First-principles data

[LAK ΔSCF on r2SCAN geometries] amorphous In-Ga-Zn oxide (In:Ga:Zn = 1:3:6), Zn atom (with a share of the trapped electrons; neighbours O at 1.91, 2.00 and 2.12 Å; nearest metal Zn at 2.48 Å; 3.45 Å from the defect) at interstitial H (charge -1; as a hydroxyl; nearest metals Zn at 2.4 Å, Ga at 2.4 Å, Zn at 2.5 Å, Zn at 2.6 Å and Ga at 2.6 Å) (remark: not checked against measurements; a learned potential made the glass; metals trap two of the electrons, and in HSE06 such forms are almost never as stable as charge +1; includes a lasting rearrangement of the glass; without the cell's charged background, about 0.2 eV higher per unit of positive charge): XPS chemical shift ΔE_b of the Zn 2p level relative to its mean in the defect-free film = 0.17 eV
[r2SCAN ΔSCF] amorphous In-Ga-Zn oxide (In:Ga:Zn = 1:3:2), Zn atom (with a share of the trapped electrons; neighbours O at 1.94 and 1.98 Å; nearest metal Zn at 2.43 Å; 3.74 Å from the defect) at an O vacancy holding one H (charge -1; as H on metal; the missing O was bonded to 2 Ga and 2 Zn; nearest metals Ga at 1.8 Å, Zn at 2.2 Å, Ga at 2.4 Å, Zn at 3.3 Å and Ga at 3.6 Å) (remark: not checked against measurements; a learned potential made the glass; metals trap two of the electrons, and in HSE06 such forms are almost never as stable as charge +1; without the cell's charged background, about 0.2 eV higher per unit of positive charge): XPS chemical shift ΔE_b of the Zn 2p level relative to its mean in the defect-free film = 0.41 eV
[HSE06 ΔSCF on r2SCAN geometries] a-InGaZnO4 cooled at a rate of 3 × 10¹² K/s, Zn atom (neighbours O at 1.91, 1.97 and 2.05 Å; H at 1.87 Å; nearest metal Zn at 3.12 Å; 1.87 Å from the defect) at an O vacancy holding one H (charge +1; as H on metal; the missing O was bonded to 2 In and 2 Zn; nearest metals Zn at 1.9 Å, In at 2.0 Å, Zn at 2.3 Å, In at 2.4 Å and Ga at 3.4 Å) (remark: not checked against measurements; a learned potential made the glass; without the cell's charged background, about 0.2 eV higher per unit of positive charge): XPS chemical shift ΔE_b of the Zn 2p level relative to its mean in the defect-free film = 0.33 eV